r²SCAN gives Cu2HgSiSe2S2 in Fmm2 a formation energy of -0.42 eV/atom.
r²SCAN with spin–orbit coupling gives valence-band holes in ZnAu2(CN)8·8H2O in P-1 (remark: The holes are so heavy that they may hop rather than move in bands, which the calculation assumes) a Seebeck coefficient at 300 K (doping 1e+18 per cm³) of 714 μV/K, a Seebeck coefficient at 300 K (doping 1e+19 per cm³) of 515 μV/K, a Seebeck coefficient at 300 K (doping 1e+20 per cm³) of 315 μV/K and a Seebeck coefficient at 300 K (doping 1e+21 per cm³) of 95 μV/K.
r²SCAN+U predicts that CuFe5O8 in F-43m (at 600 K) has a cubic forces at classical thermal displacements percent of harmonic of 25, a four phonon percent of heat carrying phonons scattering of 16 and a tunnelling percent of conductivity of 14.
r²SCAN+U predicts that KZrVF7 in Pnna (remark: without LO-TO splitting) has a highest zone-center phonon of 602 cm-1.
r²SCAN+rVV10 and r²SCAN gives BiSb7Te12 in C2/m a strongest infrared line of 62 cm-1, a strongest infrared line's intensity of 3714 km/mol, a total infrared intensity of 17199 km/mol and a highest polar longitudinal frequency of 162 cm-1.
r²SCAN gives TmAgS2 in I41md a highest polar longitudinal frequency of 323 cm-1.
HSE06 with spin–orbit coupling gives CuAu2InO6 in C2/c a undoped carriers of each sign (900 K) of 1.2e+16 per cm³.
r²SCAN gives Sr2CaO3 in P-3m1 a band edge's slope at 300 K (valence edge at a fixed lattice) of 0.30 meV/K, a band edge's zero point shift (valence edge at a fixed lattice) of 234 meV and a band edge's shift at 300 K (valence edge at a fixed lattice) of 273 meV.